DFT results

r2SCAN meta-GGA gives LuMgPtIn [F-43m] an E_form of -0.7 eV/atom.
r2SCAN meta-GGA gives Ru2ReGa [Fm-3m] a bulk modulus of 272 GPa.
r2SCAN meta-GGA gives antiperovskite Sm3TlC a crystal density of 8.64 g/cm^3, a formation energy with respect to competing phases of -76 meV/atom and an electronic DOS g(EF) of 0.19 per eV per atom.
r2SCAN meta-GGA predicts that VCoB [Cmcm] has a crystal density of 6.91 g/cm^3, a cohesion energy of 5.73 eV/atom and an electronic DOS g(EF) of 0.624 per eV per atom.
r2SCAN meta-GGA predicts that KBiO2 [P3121] has an E_form of -1.4 eV/atom.
DFT (PBEsol) gives NaMnTiF6 [P312] an E_form of -2.8 eV/atom.
r2SCAN meta-GGA gives RbCrH3 [P63/mmc] (remark: the magnetic order is undecided) a maximum local magnetic moment of 2.82 μ_B, a saturation magnetic polarisation Js of 0.00 T, a Fermi-level spin polarization magnitude of 0.0 % and an E(lowest non-FM order) − E(FM) of -3.8 meV per magnetic atom.
r2SCAN meta-GGA gives Mn4TaS8 [C2/m] an E_form of -0.9 eV/atom.
r2SCAN meta-GGA gives NaNiF3 [Pnma] a calculated smallest direct band-gap energy Eg,dir of 3.34 eV.
r²SCAN+rVV10 predicts that Mn5FeAl2 [P-4m2] has a crystal density of 6.16 g/cm^3, a cohesion energy of 3.89 eV/atom and an electronic DOS g(EF) of 0.534 per eV per atom.
DFT (PBE) predicts that Cr3Ru5As4 [Pm] has a magnetic moment per atom of 0.2 μB per atom.
LDA against the same mixture predicts that YB2C2 [P4/mbm] (compare: mixture) has a formation energy with respect to competing phases (LDA) of -36 meV/atom.
r2SCAN meta-GGA gives Na3AuO3 [P42/mnm] a crystal density of 5.28 g/cm^3, a formation energy with respect to competing phases of -42 meV/atom and a cohesion energy of 3.37 eV/atom. As measured, Na3AuO3 (P42/mnm) has a density of 5.2 g/cm³.
r2SCAN meta-GGA predicts that KCu4Te3S [R-3m] has an E_form of -0.3 eV/atom.
r2SCAN meta-GGA gives Li2Cr3RuO8 [R3m] a maximum local magnetic moment of 2.24 μ_B, a saturation magnetic polarisation Js of 0.00 T and an E(lowest non-FM order) − E(FM) of -108 meV per magnetic atom.
HSE06 hybrid DFT predicts that CsCuP2S6 [C2] has a calculated smallest direct band-gap energy Eg,dir of 2.58 eV.
r2SCAN meta-GGA predicts that Li3NbO4 (lithium orthoniobate) [P63mc] has a magnetic moment per atom of 0.0 μB per atom.
r2SCAN meta-GGA gives Mn3FeGeSb [Pmm2] (remark: the magnetic order is undecided) a magnetic moment per atom of 1.0 μB per atom.
r²SCAN+rVV10 gives RbPbF3 (rubidium lead fluoride) [Pna21] a bulk modulus of 33 GPa.
r2SCAN meta-GGA predicts that B2 GdCd has a maximum local magnetic moment of 7.39 μ_B, a saturation magnetic polarisation Js of 1.73 T, a Fermi-level spin polarization magnitude of 1 % and an E(lowest non-FM order) − E(FM) of 34 meV per magnetic atom.
DFT (PBE) gives VNiAs [Pnma] an E_form of -0.4 eV/atom.
an optimally tuned hybrid (PBE-based, with a spin-orbit correction) gives Rb2LiVO4 [Cmc21] a calculated Eg^dir − Eg (optimally tuned hybrid) of 0.06 eV.
r2SCAN meta-GGA gives Li2ZnSiS4 [I-42m] an atomic volume of 19 Å³ per atom.
DFT (PBE) gives Mg2RhAg [Fm-3m] a magnetic moment per atom of 0.0 μB per atom.